Calculations on triclinic CuLa$_2$O$_6$Rh (space group P$\bar{1}$, #2) with r2SCAN+U yield a La 5d projected DOS at the Fermi level (states/eV per La atom) of 0.020, a La 4f projected DOS at the Fermi level (states/eV per La atom) of 0.008, a Cu 3d projected DOS at the Fermi level (states/eV per Cu atom) of 0.048, a Rh 4d projected DOS at the Fermi level (states/eV per Rh atom) of 0.71 and an O 2p projected DOS at the Fermi level (states/eV per O atom) of 0.094.

With r2SCAN+rVV10, we obtain for tetragonal InSb$_3$ (space group P4/nmm, #129) an In 5s projected DOS at the Fermi level (states/eV per In atom) of 0.062, an In 5p projected DOS at the Fermi level (states/eV per In atom) of 0.087, a Sb 5s projected DOS at the Fermi level (states/eV per Sb atom) of 0.031 and a Sb 5p projected DOS at the Fermi level (states/eV per Sb atom) of 0.23.

With r2SCAN, we obtain for monoclinic Au$_4$La$_3$Pt$_2$ (space group C2/m, #12) a La 5d projected DOS at the Fermi level (states/eV per La atom) of 0.84, a La 4f projected DOS at the Fermi level (states/eV per La atom) of 0.092, a Pt 5d projected DOS at the Fermi level (states/eV per Pt atom) of 0.15 and an Au 5d projected DOS at the Fermi level (states/eV per Au atom) of 0.053.

With r2SCAN, we obtain for orthorhombic Bi$_2$Ir$_2$Y$_7$ (space group Imm2, #44) an Y 4d projected DOS at the Fermi level (states/eV per Y atom) of 0.51, an Ir 5d projected DOS at the Fermi level (states/eV per Ir atom) of 0.15, a Bi 6s projected DOS at the Fermi level (states/eV per Bi atom) of 0.009 and a Bi 6p projected DOS at the Fermi level (states/eV per Bi atom) of 0.25.